DFT results

crystal & symmetry & system & functional & result \\
\hline
LaCoAl6 & P4/mmm & Ga substituting for Al (5-fold site), 1 in 24 & HSE06 & density of states within about 0.4 eV of the Fermi level 0.283 states/eV per atom \\
GaMnGe & No. 139 & (001) surface plane, thickness t = 23.0 Å & HSE06 & density of states within about 0.2 eV of the Fermi level 0.308 states/eV per atom; spin polarisation near the Fermi level -16.94 %; largest spin moment on one atom 3.652 μB \\